r2SCAN run on Ge1 Mg5 Rh6 (Immm) finished: ρ = 7.78 g cm⁻³, signed distance to the hull of all other phases (positive above) = -10 meV per atom, cohesive energy E_c = 4.34 eV atom⁻¹, N(E_F) = 0.36 per eV per atom
r2SCAN run on As2 La3 Se1 (Immm) finished: atomic volume = 29.3 A^3/atom
the study of adsorption in HSE06 (starting from r2SCAN's structures) run on Ir2 Ni1 Si1 (I4/mcm), (101)-oriented surface finished: HSE06 adsorption energy of H = -0.72 eV, energy of adsorption of CO from the Heyd–Scuseria–Ernzerhof (HSE06) functional = -2.366 eV, difference in adsorption energy (H minus CO) at the HSE06 level = 1.65 eV
HSE06 run on Cd1 Li1 Se3 Tl1 (Cm) finished: computed minimum direct band gap = 1.43 eV, computed E_g (with SOC) = 1.29 eV
r2SCAN run on Be2 Cu1 Ga1 Te4 (I-4), neutral V_Cu finished: ΔM_tot per vacancy = 0.00 Bohr magnetons
r2SCAN run on TiNi6Zn5 (Cmmm) finished: formation energy = -0.29 eV atom⁻¹
HSE06 run on Be1 P2 Sr2 (Cmc21) finished: computed minimum direct band gap = 1.31 eV, computed E_g (with SOC) = 0.25 eV, ρ = 3.32 g cm⁻³, signed distance to the hull of all other phases (positive above) = 48 meV per atom
r2SCAN run on K1 Li1 Se1 (P4/nmm), no spin finished: formation energy = -1.41 eV atom⁻¹
r2SCAN run on PtN2 (Pa-3), interstitial Co finished: single-atom cobalt binding energy in the host = -8.80 eV, V(host + one Co atom) − V(host) = 19.5 Å³, ΔM_tot of the cell on adding one Co atom = 1 Bohr magnetons
r2SCAN run on N1 O1 Zr4 (I41md) finished: computed E_gap = 0.00 eV
r2SCAN run on GeSi3 (P-4m2) finished: formation energy = 0.01 eV atom⁻¹
r2SCAN run on Ga7 Mg6 O16 (I-43d), (110)-oriented surface (remark: perhaps lowered by a distortion) finished: surface energy γ = 0.67 J m-2
r2SCAN run on Cu1 Se2 Y1 (P21/c) finished: ρ = 6.09 g cm⁻³, signed distance to the hull of all other phases (positive above) = 15 meV per atom, cohesive energy E_c = 4.69 eV atom⁻¹ [experiment: Cu1 Se2 Y1 (trigonal, P-3): density = 5.57 g/cm³ (X-ray)]
r2SCAN+U run on Mg8 Mn3 O11 (R-3m) finished: atomic volume = 9.8 A^3/atom
r2SCAN+rVV10 run on NdSe2 (P21/c), (100) surface (remark: 4f levels left out) finished: ionization potential (IP) = 5.34 eV
r2SCAN run on La2 Mg1 Mn1 O6 (R-3) finished: computed E_gap = 2.99 eV